| formula | symmetry | case | method | result |
|---|---|---|---|---|
| ScGe2SbTe5 | P3m1 | neutral tellurium vacancy (V_Te) (next to 6 Ge), simulation box of 36 atoms | HSEsol | calculated maximum gap around the Fermi energy 0.505 eV; calculated E_gap (HOMO-LUMO) 0.505 eV |
| MoRu7 | Cmm2 | - | GGA-PBEsol | unit-cell parameter a 5.413 Å; b 8.545 Å; lattice constant c 4.688 Å |
| spinel CdAl2O4 | Fd-3m | - | GGA-PBE | volume per atom 10.9 Å³/atom |
| SiO2 (silica) | - | (001)-oriented film, ~7 Å thick, outermost O replaced by Se | GGA-PBE | E_vac − E_VBM 6.44 eV |